[LDA] K5AgO2Se [P4/mmm], +2% uniaxial strain along [001], other dimensions held: average electron effective mass = 0.47 m_e
[r2SCAN] LiAgCrO4 [I-4]: average electron effective mass = 1.86 m_e
[HSE06] Na2SrBe2F8 [R-3m]: average electron effective mass = 0.56 m_e
[LDA] W2Mo2SeTe7 [No. 156], +2% uniaxial deformation along [1-100], cell otherwise fixed (remark: doubtful: the gap is so narrow that the bands may be inverted): average electron effective mass = 0.75 m_e
[WC] Cd3MgSSe3 [No. 156]: average electron effective mass = 0.10 m_e
[vdW-DF-cx] CaSnTe2 [No. 123]: average electron effective mass = 0.10 m_e
[r²SCAN+D3(BJ)] ruthenium tetroxide (RuO4) [No. 15], -1% biaxial strain parallel to (100): average electron effective mass = 2.32 m_e
[HSEsol] LuCr2AlO6 [No. 146]: average electron effective mass = 1.63 m_e
[r²SCAN+D3(BJ)] C8H12N4 [No. 2]: average electron effective mass = 3.64 m_e
[r2SCAN] HP3-silicon disulfide, at 1.5 GPa: average electron effective mass = 0.47 m_e
[PBEsol] Ag2TiSe3 [No. 36] (remark: doubtful: the gap is so narrow that the bands may be inverted): average electron effective mass = 0.97 m_e
[r²SCAN+D3(BJ)-ATM] Si2HCl5 [No. 14], at 0.5 GPa: average electron effective mass = 2.20 m_e
[HSE06] Pb3Sn3S4Se2 [No. 156]: average electron effective mass = 0.21 m_e
[r²SCAN+D3(BJ)] sulfur (S) [No. 15], +3% shear, axes [010] and [001]: average electron effective mass = 0.47 m_e
[LDA] SrZnSi2O6 [No. 148], lattice fixed to that of SrZnC2O6: average electron effective mass = 0.44 m_e
[mBJ] InAl2Sb3 [No. 44] (remark: doubtful): average electron effective mass = 0.09 m_e